According to PBEsol, substitutional aluminum on the germanium site in trigonal Rh3Ge2 in P-3m1, no. 164 (1 in 12) (remark: doubtful) has an average DOS within approximately ±0.4 eV of the Fermi level of 0.333 states/eV per atom.

At the r2SCAN level, Cu substituting for Ni in δ-Al3Ni2 in P-3m1 (1 in 18) shows an average DOS within approximately ±0.4 eV of the Fermi level of 0.246 states/eV per atom.

According to HISS, hexagonal Al3ZnNb2 in P63/mmc, no. 194 has an average DOS within approximately ±0.4 eV of the Fermi level of 0.284 states/eV per atom.

According to PBEsol, orthorhombic CrMo2W2C5 in Amm2, no. 38 has an average DOS within approximately ±0.4 eV of the Fermi level of 0.230 states/eV per atom.

According to r2SCAN-L, substitutional antimony on the arsenic site (site 3 of 3) in orthorhombic CuAu3Ba2As4 in C222, no. 21 (1 in 12) has an average DOS within approximately ±0.4 eV of the Fermi level of 0.362 states/eV per atom.

According to PBEsol, orthorhombic Al3Ag4 in Immm, no. 71 has an average DOS within approximately ±0.4 eV of the Fermi level of 0.274 states/eV per atom.

At the HSE06 level, PtSe in P63/mmc shows an average DOS within approximately ±0.4 eV of the Fermi level of 0.442 states/eV per atom.

According to optB88-vdW, monoclinic TaTiO4 in P2/c, no. 13 has an average DOS within approximately ±0.4 eV of the Fermi level of 0.484 states/eV per atom, a spin polarisation near the Fermi level of 66.42 % and a largest single-site spin moment (m_max) of 0.736 μ_B.

According to TM, Rh4Ni2In2BC in I4/mmm has an average DOS within approximately ±0.4 eV of the Fermi level of 0.432 states/eV per atom.

According to r2SCAN+rVV10, NbNiGe in Pnma has an average DOS within approximately ±0.4 eV of the Fermi level of 0.584 states/eV per atom.

According to rev-vdW-DF2, a neutral missing zinc atom in tetragonal ZnAg2GeTe4 in I-42m, no. 121 (32-atom cell) has an average DOS within approximately ±0.4 eV of the Fermi level of 0.402 states/eV per atom.

According to HSE06, P substituting for Si (site 9 of 10) in Sn3GeSi10 in Cm (1 in 50) has an average DOS within approximately ±0.4 eV of the Fermi level of 0.117 states/eV per atom.

At the HSE06 level, rhombohedral MoTiZr2C4 in R3m, no. 160 shows an average DOS within approximately ±0.4 eV of the Fermi level of 0.189 states/eV per atom.

At the EV93 level, cubic Co4FeTa in F-43m, no. 216 shows an average DOS within approximately ±0.4 eV of the Fermi level of 1.191 states/eV per atom, a spin polarisation near the Fermi level of -59.32 % and a largest single-site spin moment (m_max) of 2.655 μ_B.

According to r2SCAN+SOC, neutral germanium on the silicon site (site 8 of 8) in monoclinic Si2CGe in Cm, no. 8 (48-atom cell) has an average DOS within approximately ±0.4 eV of the Fermi level of 0.147 states/eV per atom.

At the r2SCAN level, B substituting for C (site 2 of 4) in Si3C2Sn in P3m1 (1 in 12) shows an average DOS within approximately ±0.4 eV of the Fermi level of 0.053 states/eV per atom.